Hf4N (Pm-3m), -1.5% uniaxial strain along [001] / PET-OMat-S (machine-learned potential) / lowest optical phonon at the zone centre (negative if imaginary) 105.3 cm⁻¹
TiAu4 (I4/m) / GGA-PBEsol / lowest optical phonon at the zone centre (negative if imaginary) 72.38 cm⁻¹
Nb4Cu (C2/m) / GGA-PBEsol / lowest optical phonon at the zone centre (negative if imaginary) 82.59 cm⁻¹
SrAuCuSi2 (I-4m2), -0.8% uniaxial strain along [001] / HSE06 / lowest optical phonon at the zone centre (negative if imaginary) 71.87 cm⁻¹
Cu5Au3 (Cmmm), at 3 GPa / GGA-PBEsol / lowest optical phonon at the zone centre (negative if imaginary) 66.17 cm⁻¹
BaFr2Cl4 (I4/mmm) / PET-MAD-S 1.6 (machine-learned potential) / lowest optical phonon at the zone centre (negative if imaginary) -33.39 cm⁻¹
SnHfCd2O6 (R3), +1.5% biaxial strain in the (0001) plane / GGA-PBEsol / lowest optical phonon at the zone centre (negative if imaginary) 73.45 cm⁻¹ / mean electronic relative permittivity 5.098 / long-wavelength refractive index (mean over directions) 2.258 / birefringence (extraordinary less ordinary index) -0.084
Y2ZnIn (Fm-3m), +1.5% biaxial strain in the (110) plane, other dimensions held / HSE06 / lowest optical phonon at the zone centre (negative if imaginary) 104.7 cm⁻¹
SrHfO3 (strontium hafnate) (R-3c) / GGA-PBEsol / lowest optical phonon at the zone centre (negative if imaginary) -41.88 cm⁻¹
Zr2TiZn (P4/mmm) / GGA-PBEsol / lowest optical phonon at the zone centre (negative if imaginary) 121.4 cm⁻¹
2H-YCuO2 (P63/mmc), +1.6% uniaxial strain along [0001] / r²SCAN / lowest optical phonon at the zone centre (negative if imaginary) 43.66 cm⁻¹ / mean electronic relative permittivity 4.618 / long-wavelength refractive index (mean over directions) 2.149
τ-manganese aluminum, -2.4% biaxial strain in the (110) plane, other dimensions held / GGA-PBEsol / lowest optical phonon at the zone centre (negative if imaginary) 309.6 cm⁻¹
Au2AgPS4 (I-42m) / r²SCAN / lowest optical phonon at the zone centre (negative if imaginary) -49.52 cm⁻¹
full-Heusler SnCo2Mn, +3.38% shear strain between [110] and [001] / PET-OMat-S (machine-learned potential) / lowest optical phonon at the zone centre (negative if imaginary) 195.7 cm⁻¹
V3ZrC4 (Pmmm) / HSE06 / lowest optical phonon at the zone centre (negative if imaginary) -106.8 cm⁻¹
AuKS (Cmcm) / GGA-PBEsol / lowest optical phonon at the zone centre (negative if imaginary) 41.94 cm⁻¹